According to r²SCAN+rVV10, Th2Sb2AsS (#51) has a calculated E_gap of 0.00 eV.
At the HSE level, AuLi7N2 (#65) shows a calculated E_gap of 0.29 eV.
According to HSE, bismuth oxyselenide (Bi2O2Se) (#139) has a calculated E_gap of 1.14 eV.
According to r²SCAN, WMnLi2O6 (#146) has a calculated E_gap of 1.68 eV.
According to G0W0 with spin-orbit coupling, Na2SnSb2 (I-42d) has a calculated E_gap of 1.15 eV.
According to HSE, CdZnAs4 (F222) has a calculated E_gap of 1.14 eV.
According to HSE, TiLi2N2 (#122) has a calculated E_gap of 3.78 eV.
At the HSE level, CaLi2NH (#156) shows a calculated E_gap of 2.86 eV.
At the r²SCAN+rVV10 level, Pb3Ba4 (#220) shows a calculated E_gap of 0.00 eV.
According to HSE, YAgMgCl6 (P312) has a calculated E_gap of 5.00 eV.
Experiment gives TlInSe2 (I4/mcm) a band gap of 1.2 eV (indirect). According to DD-RSH-CAM with spin-orbit coupling, thallium indium diselenide (TlInSe2) (#140) has a calculated E_gap of 0.80 eV.
According to HSE, antiperovskite Sr3GeO (#62) has a calculated E_gap of 0.79 eV.
At the HSE level, Bi2SeS2 (#156) shows a calculated E_gap of 1.35 eV.
At the HSE level, tetragonal potassium hexafluoroantimonate(V) (#132) shows a calculated E_gap of 7.74 eV.
Experiment gives CuAlTe2 (I-42d) a band gap of 2.06 eV (approximate). At the HSE level, copper aluminum telluride (CuAlTe2) (#115) shows a calculated E_gap of 1.64 eV.
According to HSE, Cs4Br9Cl3 (#31) has a calculated E_gap of 3.41 eV.